1. Zr12Si8SeS3 [P-1], (001) surface, slab: large: the study of adsorption in BEEF-vdW (on RPBE's structures) spread of the adsorption energy of O over BEEF-vdW's ensemble 0.32 eV